Calculated properties

| compound | space group | case | functional | remark | result |
|---|---|---|---|---|---|
| Ge dissolved interstitially in low-k organosilicate glass (SiCOH) with two CH3 groups for every three Si | - | defect charge +1, E_F at mid-gap, mean over cells (lowest-energy site in each) | PBEsol on r²SCAN geometries | not checked against measurements; the glass is a bond-switching model | heat of solution relative to bulk Ge 3.22 eV; solution energy relative to an isolated Ge atom -0.93 eV |
| a-Si3N4 slab terminated by NH2 (4.3 nm⁻²) and NH (4.3 nm⁻²) | - | MoO2Cl2 adsorbed on a full inhibitor layer of pinacolborane (bound by HBpin + H* → BC6H12O2* + H2; 1.7 per nm²), less one molecule per cell,, 1.16 nm² periodic slab, gas held at 10 Pa | transition-state theory on r²SCAN+rVV10 | not checked against measurements; one patch of a glass that a learned potential made; the slab has a lower form; with estimated vibrations | log10 of the equilibrium site occupancy (fraction of sites) by the intact molecule at 400 °C, neglecting reactions -2.1 |
| 4H-SiC | - | interstitial carbon, 4H polytype, charge -2, on the C site with 4 Si at 1.89 Å, atom: Si with 5 C at 1.84 to 1.97 Å, 2.0 Å from the defect | PBEsol ΔSCF on r²SCAN geometries | such values missed their lab check; the frozen core may make Si's shifts 10 to 20% too large | Si 2p binding energy shift with respect to the corresponding site in the pristine bulk -1.05 eV; ΔE_B(Si 2p) relative to the perfect-crystal Si site average -1.02 eV |
| Al3Sc | Pm-3m | interstitial Al | r²SCAN + defect scattering theory | not checked against measurements | residual resistivity per atomic percent in the dilute limit 9.68 μΩ cm per at.% |
| atomic Cl adsorbate on the Al termination of RuAl(100) after preadsorption of CH3 to a surface density of 5.6 per nm² | - | A = 1.07 nm² | rev-vdW-DF2 | - | shortest adsorbate-to-substrate Cl–Al bond distance 2.43 Å |
| gaseous Zr(iPr)(OMe)3 | - | name: isopropyltrimethoxozirconium | B2GP-PLYP-D3(BJ)//ωB97X-D3(BJ) | not checked against measurements | vertical IE 7.82 eV; adiabatic ionization potential 7.03 eV |
| unsupported 2-cation-layer Hf0.5Zr0.5O2 (110) slab cleaved from the tetragonal P42/nmc phase | - | indexed with a = 3.6 Å, b = 3.6 Å, c = 5.2 Å, Hf and Zr on alternating planes, each surface with 2 × (2 F in place of one O) per 26 Å² | r²SCAN+rVV10 | not checked against measurements; the film left that phase as it relaxed, and what it became depends on the search | mean bond length in cation plane 1 from each surface, averaged over both sides 2.086 Å |
| gaseous SiI(CH3)3 | - | 10 Pa partial pressure, N2 buffer gas at 100 Pa | unimolecular rate theory on ωB97M(2)//PBE0-D3(BJ) | the same calculation in ωB97M-V missed its lab check on main-group rates; faster routes may be missing | log10(k_tot/s⁻¹) for one-step unimolecular decomposition at 100 °C -27.6; log10(k_tot/s⁻¹) for one-step unimolecular decomposition at 200 °C -18.9; log10(k_tot/s⁻¹) for one-step unimolecular decomposition at 300 °C -13.2; log10(k_tot/s⁻¹) for one-step unimolecular decomposition at 400 °C -9.1; thermal decomposition temperature, defined by k = 0.01 s⁻¹ for total one-step unimolecular decomposition 670 °C |
| Ru(C2H5)Cp(CO)2 adsorbed on Ru(0001) precovered with 10.1 O per nm² | - | A = 1.59 nm² | rev-vdW-DF2 | this method missed its lab check on clean surfaces | binding energy to the surface (negative if bound) -1.11 eV; weakening of adsorption relative to the clean surface (positive if weaker) 1.70 eV |
| InGaZnO4 quenched into the amorphous state at 3 K ps⁻¹ | - | O atom (bonded to 1 In, 1 Ga and 1 Zn; 2.49 Å from the defect) at an O vacancy holding two H (charge +2; as one H on metal and a hydroxyl; the missing O was bonded to 2 In and 1 Zn; nearest metals In at 2.1 Å, Zn at 2.1 Å, In at 2.2 Å, Ga at 2.9 Å and Zn at 3.4 Å) | LAK on r²SCAN geometries | such values missed their lab check; a learned potential made the glass | ¹⁷O quadrupole coupling C_Q (eQV_zz/h) 4.68 MHz |
| CoCp(CO)2 adsorbed on Si(100)-(2×1), with one H on each dimer atom | - | associative (non-dissociative) adsorption at 0.85 nm⁻² | RPBE-D3//r²SCAN+rVV10 | not checked against measurements | ΔE_ads (negative means binding) -0.38 eV |
| metathesis reaction Co(CH2CHCH2)(CO)3 + Zn(C2H5)2 → Co(C2H5)(CO)3 + Zn(CH2CHCH2)(C2H5) in the gas phase | - | - | PBE0-D3(BJ)//ωB97X-D3(BJ) | not checked against measurements | enthalpy of reaction at 298 K 78.1 kJ/mol |